Crystal; Space group; Case; Functional; Remark; Result
PtPd₂In intermetallic; P4/mmm; neutral In-on-Pt antisite, 32-atom cell; PBEsol+DMFT; -; "maximum dynamically screened moment of a d shell in the paramagnetic state 0.030 μB; max. instantaneous d moment 0.712 μB"
Ba₃CoTa₂O₉ (barium cobalt tantalum oxide); P3̄m1; -; PBEsol+DMFT; -; "maximum dynamically screened moment of a d shell in the paramagnetic state 2.867 μB; max. instantaneous d moment 2.895 μB"
Cu7BiO12; Im-3; neutral Bi-on-Cu antisite (6-fold site), 40-atom cell; PBEsol+DMFT; -; "maximum dynamically screened moment of a d shell in the paramagnetic state 0.271 μB; max. instantaneous d moment 0.999 μB"
CuCoCr₄S₈ (copper cobalt chromium sulfide); F4̄3m; -; PBEsol+DMFT; -; "maximum dynamically screened moment of a d shell in the paramagnetic state 3.013 μB; max. instantaneous d moment 3.268 μB"
Fe₂CoNi₅ intermetallic; Cmmm; -; PBEsol+DMFT; -; "maximum dynamically screened moment of a d shell in the paramagnetic state 2.473 μB; max. instantaneous d moment 2.718 μB"
NbV₂Ga₂ intermetallic; C2/m; (0 0 1) face, 9.7 Å film; PBEsol+DMFT; -; "maximum dynamically screened moment of a d shell in the paramagnetic state 2.470 μB; max. instantaneous d moment 2.931 μB"
RuAgCuO4; Imma; neutral Ag vacancy, 28-atom cell; PBEsol+DMFT; -; "maximum dynamically screened moment of a d shell in the paramagnetic state 2.088 μB; max. instantaneous d moment 2.489 μB"
Sr2FeO3; Immm; -; PBEsol+DMFT; -; "maximum dynamically screened moment of a d shell in the paramagnetic state 3.812 μB; max. instantaneous d moment 3.857 μB"
MoCo5PtAl; Amm2; -; PBEsol+DMFT; -; "maximum dynamically screened moment of a d shell in the paramagnetic state 0.381 μB; max. instantaneous d moment 1.779 μB"
monoclinic InVO4; C2/m; Cu substituting for In (site 1 of 2), 1 in 4; PBEsol+DMFT; -; "maximum dynamically screened moment of a d shell in the paramagnetic state 1.676 μB; max. instantaneous d moment 1.754 μB"
CaFe2Si2; I4/mmm; neutral Fe vacancy, 25-atom cell; PBEsol+DMFT; -; "maximum dynamically screened moment of a d shell in the paramagnetic state 1.166 μB; max. instantaneous d moment 2.017 μB"
Ni₃AuSb₈ (nickel gold antimonide); R3̄; (0001) face, 7.3 Å film; PBEsol+DMFT; -; "maximum dynamically screened moment of a d shell in the paramagnetic state 0.087 μB; max. instantaneous d moment 0.975 μB"
C14 HfFe₂; P6₃/mmc; (101̄0) face, 8.4 Å film; PBEsol+DMFT; -; "maximum dynamically screened moment of a d shell in the paramagnetic state 2.045 μB; max. instantaneous d moment 2.460 μB; quasiparticle mass enhancement 1/Z 2.820"
CaNi₄Sb₂ (calcium nickel antimonide); P4₂/mnm; -; PBEsol+DMFT; -; "maximum dynamically screened moment of a d shell in the paramagnetic state 0.131 μB; max. instantaneous d moment 0.981 μB; quasiparticle mass enhancement 1/Z 1.539"
BaCoRhGe₂ (barium cobalt rhodium germanide); I4̄m2; (1 0 0) face, 4.1 Å film; PBEsol+DMFT; -; "maximum dynamically screened moment of a d shell in the paramagnetic state 0.440 μB; max. instantaneous d moment 1.453 μB; quasiparticle mass enhancement 1/Z 1.332"
LaNiO₃ (lanthanum nickel oxide); R3̄c; -; PBEsol+DMFT; -; "maximum dynamically screened moment of a d shell in the paramagnetic state 0.544 μB; max. instantaneous d moment 1.343 μB"
Mn₂₃C₆ (manganese carbide); Fm3̄m; Ge on the C site, 1 in 6; PBEsol+DMFT; -; "maximum dynamically screened moment of a d shell in the paramagnetic state 1.565 μB; max. instantaneous d moment 2.528 μB"
Zr₂FePd intermetallic; P4/mmm; (1 1 0) face, 6.8 Å film; PBEsol+DMFT; -; "maximum dynamically screened moment of a d shell in the paramagnetic state 0.453 μB; max. instantaneous d moment 1.847 μB; quasiparticle mass enhancement 1/Z 1.241"
FeCu2Ga3; P4/mmm; -; PBEsol+DMFT; -; "maximum dynamically screened moment of a d shell in the paramagnetic state 0.249 μB; max. instantaneous d moment 1.701 μB; quasiparticle mass enhancement 1/Z 1.214"
Zr₂Co₂Sn intermetallic; Cmmm; (1 1 0) face, 3.7 Å film; PBEsol+DMFT; -; "maximum dynamically screened moment of a d shell in the paramagnetic state 0.186 μB; max. instantaneous d moment 1.450 μB; quasiparticle mass enhancement 1/Z 1.243"
HfCrPt₆ intermetallic; P4/mmm; neutral Cr vacancy defect, 32-atom cell; PBEsol+DMFT; -; "maximum dynamically screened moment of a d shell in the paramagnetic state 3.873 μB; max. instantaneous d moment 4.040 μB"
cubic CdTe; -; Nb on the Cd site, 6.25% Nb; PBEsol+DMFT; -; "maximum dynamically screened moment of a d shell in the paramagnetic state 2.492 μB; max. instantaneous d moment 2.773 μB"
Cu₃As₂O₈; P1̄; -; PBEsol+DMFT; not the ground state; "maximum dynamically screened moment of a d shell in the paramagnetic state 0.920 μB; max. instantaneous d moment 0.968 μB"
RhCo₄ intermetallic; I4/mmm; -; PBEsol+DMFT; -; "maximum dynamically screened moment of a d shell in the paramagnetic state 0.773 μB; max. instantaneous d moment 1.642 μB; quasiparticle mass enhancement 1/Z 2.172"